crystal, space group, system, functional, remark, result
Ca2CoCuN2, Pmmm, -, PBEsol+DMFT, -, largest lasting moment of a d shell in the paramagnet 1.648 μB; largest instantaneous moment of a d shell 1.914 μB
TaN, P-62m, "Cr substituting for Ta (6-fold site), 5.56% Cr", PBEsol+DMFT, "doubtful: the cells may differ in a second way, such as a distortion that only some of them made, so their differences needn't come from the stated change", largest lasting moment of a d shell in the paramagnet 2.645 μB; largest instantaneous moment of a d shell 3.060 μB
MoMgN2, P63/mmc, "copper-for-molybdenum substitution (Cu_Mo), on 1 of 8 sublattice sites", PBEsol+DMFT, -, largest lasting moment of a d shell in the paramagnet 0.219 μB; largest instantaneous moment of a d shell 1.666 μB
RhMg2Sr, Cmcm, -, PBEsol+DMFT, -, largest lasting moment of a d shell in the paramagnet 0.028 μB; largest instantaneous moment of a d shell 0.854 μB; mass enhancement of the quasiparticles 1.020
Heusler AlCo2Ti, -, "rhenium-for-titanium substitution (Re_Ti), on 1 of 8 sublattice sites", PBEsol+DMFT, -, largest lasting moment of a d shell in the paramagnet 0.540 μB; largest instantaneous moment of a d shell 1.583 μB
FeSi2, P4/mmm, "Sc substituting for Fe, 12.5% Sc", PBEsol+DMFT, -, largest lasting moment of a d shell in the paramagnet 0.320 μB; largest instantaneous moment of a d shell 1.638 μB
CrMo2WN4, P-6m2, -, PBEsol+DMFT, -, largest lasting moment of a d shell in the paramagnet 0.593 μB; largest instantaneous moment of a d shell 1.990 μB
Co5Ru, P-3m1, -, PBEsol+DMFT, -, largest lasting moment of a d shell in the paramagnet 0.769 μB; largest instantaneous moment of a d shell 1.630 μB
SnTiHf, P-62m, -, PBEsol+DMFT, -, largest lasting moment of a d shell in the paramagnet 0.162 μB; largest instantaneous moment of a d shell 1.669 μB; mass enhancement of the quasiparticles 1.155
RuBaPF, P4/nmm, -, PBEsol+DMFT, -, largest lasting moment of a d shell in the paramagnet 0.086 μB; largest instantaneous moment of a d shell 1.423 μB; mass enhancement of the quasiparticles 1.101
VB, I41/amd, -, PBEsol+DMFT, -, largest lasting moment of a d shell in the paramagnet 0.098 μB; largest instantaneous moment of a d shell 1.765 μB; mass enhancement of the quasiparticles 1.179
In7Te10, R32, "titanium-for-indium substitution (Ti_In) (site 1 of 3), on 1 of 14 sublattice sites", PBEsol+DMFT, -, largest lasting moment of a d shell in the paramagnet 1.072 μB; largest instantaneous moment of a d shell 1.667 μB
MnB, Cmcm, "(100) surface, 8.7 Å film", PBEsol+DMFT, -, largest lasting moment of a d shell in the paramagnet 3.445 μB; largest instantaneous moment of a d shell 3.627 μB
TiMnTe4, P-3m1, "Bi substituting for Ti, 1 in 4", PBEsol+DMFT, -, largest lasting moment of a d shell in the paramagnet 3.262 μB; largest instantaneous moment of a d shell 3.465 μB
Sn2Fe, I4/mcm, "titanium-for-iron substitution (Ti_Fe), 12.5% Ti doping", PBEsol+DMFT, not the ground state, largest lasting moment of a d shell in the paramagnet 1.623 μB; largest instantaneous moment of a d shell 2.174 μB
Ca3MgCuSe5, Imm2, -, PBEsol+DMFT, -, largest lasting moment of a d shell in the paramagnet 0.043 μB; largest instantaneous moment of a d shell 0.406 μB; mass enhancement of the quasiparticles 1.012